Simulation summary

Calculations on B5N3P2 in Imm2, no. 44 with PBEsol+SOC yield a mean atomic volume of 7.9 Å³/atom.
Calculations on Si4GeSn3 in Pmm2, no. 25 (ε_biax = +1.6% in the (010) plane) with rVV10 yield an electronic density of states near the Fermi level (within about 0.2 eV) of 0.076 states/eV per atom, an E_strain of 4.895 meV/atom and a half-trace of the in-plane stress tensor (compression negative) of 1.791 GPa.